First-principles data

* zinc-blende indium phosphide, phosphorus monovacancy, charge -1, atom: In with 4 P at 2.55 to 2.58 Å, 5.0 Å from the defect: r2SCAN meta-GGA (remark: the vacancy's electrons may be shared out unevenly) QTAIM atomic charge of In in the ground state 0.81 e, Δq_Bader(In) relative to the pristine bulk -0.01 e
* pristine Si(001)(2×1), band of the Ge-H stretch of GeH bonded to three Si (one mode per cell) at the reacting site after the step AsH3(g) → AsH2* + H* (at neighbouring atoms of two dimers in one row (bare Ge and bare Ge)), simulation cell of 2.4 nm²: r²SCAN+rVV10 (remark: not checked against measurements; this method's intensities are noisy on Si and Ge, and weak ones by twofold or more; the product may have lower forms) out-of-plane IR intensity per cell 10 km/mol
* cyclo[CH(SiCl)CHCHCHCH] adsorbed on Si-terminated C49-TiSi2(021) (axes a < c < b): rev-vdW-DF2 q_ads (Bader) -1.05 e, adsorption-induced work function shift Δφ for a surface area of 1.36 nm² per adsorbate -0.29 eV, harmonic ν_max of the adsorbate 3115 cm^-1
* the gas-phase dissociation Ga(O2CH)3⁺ (rearranged) → Ga(O2CH)2 + O2CH⁺ (rearranged): ωB97M-V//ωB97X-D3(BJ) (remark: not checked against measurements) fragmentation energy at 0 K 1.81 eV
* Al(CH3)2Cl(ads) → Al(CH3)2(ads) + Cl(ads) on IrAl(110) with mixed Al/Ir termination: harmonic transition-state theory on RPBE//rev-vdW-DF2 log10(kf/s⁻¹) at 200 °C 8.4, log10(kf/s⁻¹) at 300 °C 9.3, log10(kf/s⁻¹) at 400 °C 9.9, log₁₀(k_−1/s⁻¹), reverse step, per site with θ = 1 for each reacting adsorbate, T = 300 °C 11.0, log10 γ at 300 °C, γ = reaction probability per gas-surface collision -2.2
* bare Cu(111) substrate, ordered monolayer of the alkyne C20H38 (R-C≡CH → RCC* + ½ H2, R = octadecyl): r²SCAN+rVV10 on rev-vdW-DF2 geometries (remark: not checked against measurements; a small difference, which magnifies errors) differential reaction energy per molecule from 3.64 to 4.55 molecules/nm² (negative = favorable) -2.2 eV, differential reaction energy per molecule from 4.55 to 5.21 molecules/nm² (negative = favorable) -2.8 eV
* amorphous Si3N4 with 4.3 NH2 and 4.3 NH per 100 Å² of surface, reaction [C5H7O2]* + Ru(EtCp)(NC4H4) → EtCp* + [C5H7O2]Ru(NC4H4) (Ru(EtCp)(NC4H4) = (ethylcyclopentadienyl)(pyrrolyl)ruthenium) at a full inhibitor layer of acetylacetone (enol) (bound by Hacac + NH2* → C5H7O2* + NH3; 3.4 per nm²), less one molecule per cell,, 10 Pa gas pressure, 1.16 nm² cell: transition-state theory on optB88-vdW//r²SCAN+rVV10 (remark: not checked against measurements; from a constrained structure, not a true saddle; its edge-sharing tetrahedra may be unusually reactive; one patch of a glass that a learned potential made; the final products' energy is unknown; the slab has a lower form; with estimated vibrations) common logarithm of the net per-site reaction rate in s⁻¹ at 150 °C, competition from other reactions ignored -63.7, common logarithm of the net per-site reaction rate in s⁻¹ at 250 °C, competition from other reactions ignored -51.9, common logarithm of the net per-site reaction rate in s⁻¹ at 350 °C, competition from other reactions ignored -43.8
* wurtzite Ga0.75Sc0.25N alloyed with B at 4.17% of the cation sites, fully relaxed, single Ga34Sc12B2N48 SQS: r2SCAN meta-GGA (remark: not checked against measurements) piezoelectrically stiffened longitudinal sound velocity along the c axis 7.34 km s⁻¹
* gas-phase DEA reaction MoO2Cl2(AsH3) + e⁻ → MoOCl2(AsH3) + O⁻: PBE0-D3(BJ)//ωB97X-D3(BJ) (remark: not checked against measurements; a ground state's spin is unsure) thermochemical threshold Eth(0 K) 4.06 eV
* reaction InF2(g) + e⁻ → InF⁺(g) + F(g) + 2e⁻: PBE0-D3(BJ)//ωB97X-D3(BJ) (remark: not checked against measurements) thermochemical threshold Eth(0 K) 12.44 eV
* orthorhombic ScRuSi, r2SCAN-relaxed structure, b < a < c: HSE06 hybrid DFT vF (Fermi-surface average) 3.49 ×10⁵ m/s
* bare Co(0001), ordered monolayer of the phosphonic acid C4H11O3P (R-PO(OH)2 → RPO3H* + ½ H2, R = butyl), 3.81 molecules per nm², 1 per cell: r²SCAN+rVV10 on rev-vdW-DF2 geometries (remark: not checked against measurements; uncertain by about 0.2 μB) ΔM_spin of the FM slab upon adsorption 0.4 μB per molecule
* gas-phase dissociation Hf(MeCp)Me⁺ → HfMe + MeCp⁺: ωB97M-V//ωB97X-D3(BJ) (remark: not checked against measurements; a ground state's spin is unsure) fragmentation energy at 0 K 6.34 eV
* a-In–Ga–Zn–O with cation ratio In:Ga:Zn = 1:3:2, O atom (bonded to 1 In and 2 Ga; 3.49 Å from the defect) at an O vacancy holding two H (charge +2; as one H on metal and a hydroxyl; the missing O was bonded to 1 Ga and 3 Zn; nearest metals Ga at 1.7 Å, Zn at 2.1 Å, Zn at 2.2 Å, Zn at 2.7 Å and Ga at 3.0 Å): r2SCAN meta-GGA (remark: not checked against measurements; a learned potential made the glass; includes a lasting rearrangement of the glass; without the cell's charged background, about 0.2 eV higher per unit of positive charge; with the core hole its sign may differ) O 1s XPS binding energy shift (initial-state approximation) referenced to the mean of all O sites in the defect-free film 0.28 eV, initial-state contribution to the O 1s binding energy shift, referenced to the same atom with no defect present -0.07 eV
* hydroxylated β-Ga2O3(010) with 5.8 terminal and 5.8 bridging OH/nm², reaction O-H* + HfCl4 → O-HfCl3* + HCl (first ligand exchange), surface supercell of 1.37 nm²: RPBE//r²SCAN+rVV10 (remark: r2SCAN+rVV10 missed its lab check on barriers; a higher saddle may lie on the way) forward reaction barrier from the adsorbed state 1.56 eV, transition-state energy relative to the separated reactants 0.70 eV, Eb,rev referenced to the adsorbed products 0.01 eV, overall kinetic barrier for reaction and desorption (largest cumulative climb between any state and a later one) 1.56 eV
* gas-phase formation of Al(CH3O)(CH3)2 and HCl from Al(CH3)2Cl and CH3OH by protonolysis: ωB97M-V//ωB97X-D3(BJ) enthalpy of reaction at 298 K 28.1 kJ/mol, Gibbs free energy of reaction at 100 °C and 1 bar 34.2 kJ/mol, Gibbs free energy of reaction at 200 °C and 1 bar 36.0 kJ/mol, Gibbs free energy of reaction at 300 °C and 1 bar 37.8 kJ/mol, Gibbs free energy of reaction at 400 °C and 1 bar 39.5 kJ/mol